Calculations on the 11 O atoms (those within 4 Å of the defect) at an O vacancy holding one H (charge -1; as H on metal; the missing O was bonded to 2 In and 1 Ga; nearest metals Ga at 1.8 Å, In at 2.2 Å, Zn at 2.7 Å, Ga at 3.0 Å and In at 3.2 Å) in amorphous InGaZnO4 of low density (4.75 g/cm³) with DFT-r2SCAN (remark: not checked against measurements; a learned potential made the glass; it may ionize in a larger cell; metals trap two of the electrons, and in HSE06 such forms are almost never as stable as charge +1; without the cell's charged background, about 0.2 eV higher per unit of positive charge) yield a mean O 1s binding energy shift in the initial-state approximation, relative to the same atoms without the defect of -0.02 eV.